Computed values

LAK run on AgHg2AlTe4 (I-42m), Pb substituting for Ag, 1 in 4 (remark: doubtful: it includes the strain energy of another functional's geometry) finished: substitutional energy = 0.4 eV
SevenNet-0 (machine-learned potential) run on VMnRuZn (F-43m), Pd substituting for Ru, 1 in 8 finished: substitutional energy = -0.2 eV
GGA-PBEsol run on ZnHg2Se3 (P3m1, #156), substitutional P on the Se site (P_Se) (next to 4 Hg), 1 in 12 finished: substitutional energy = 1.0 eV
HSE run on In3MgCa4 (R-3m, #166), substitutional Sn on the In site (Sn_In) (14-fold site), 1 in 12 finished: substitutional energy = -0.5 eV
r²SCAN run on Ba2TaRuO6 (Fm-3m), Nb substituting for Ta, 1 in 4 (remark: doubtful) finished: substitutional energy = 0.5 eV
HSE run on Zn3Ti3N (Fd-3m, #227), substitutional Mo on the Ti site (Mo_Ti), 1 in 12 finished: substitutional energy = 0.8 eV
SCAN+rVV10 run on monoclinic strontium orthosilicate, substitutional Ag on the Sr site (Ag_Sr) (8-fold site), 1 in 8 (remark: doubtful: it includes the strain energy of another functional's geometry) finished: substitutional energy = 7.9 eV
r²SCAN run on Ir4ZrCaSi4 (P4/mmm, #123), substitutional Pd on the Ir site (Pd_Ir), 1 in 12 finished: substitutional energy = 0.7 eV
DFT-LDA run on Ge5Si (P-1), Al substituting for Ge (site 5 of 5), 1 in 20 finished: substitutional energy = 0.4 eV
r²SCAN run on Zn2Ni6C (Fm-3m, #225), substitutional Ag on the Zn site (Ag_Zn), 1 in 8 finished: substitutional energy = 1.7 eV
GGA-PBEsol run on Pt5Se9Te (P1), Bi substituting for Pt (site 5 of 5), 1 in 10 (remark: doubtful: it includes the strain energy of another functional's geometry) finished: substitutional energy = 1.4 eV
HSE run on In5Ag (I4/mcm, #140), substitutional Pb on the In site (Pb_In) (9-fold site), 1 in 20 (remark: doubtful) finished: substitutional energy = 0.2 eV
MS-PBEl run on delta-Ni2Al3 (P-3m1, #164), substitutional Sn on the Al site (Sn_Al) (11-fold site), 1 in 18 (remark: doubtful: it includes the strain energy of another functional's geometry) finished: substitutional energy = 0.5 eV
GGA-PBEsol run on CsCl-type CuPd, substitutional Si on the Cu site (Si_Cu), 1 in 16 finished: substitutional energy = -2.8 eV
HSE run on Al4La3Ge2 (C2/m, #12), substitutional Sn on the Ge site (Sn_Ge), 1 in 6 finished: substitutional energy = 0.3 eV
PET-OMat-S (machine-learned potential) run on In4HgP4S (R3m, #160), substitutional Sb on the S site (Sb_S), 1 in 4 finished: substitutional energy = 1.5 eV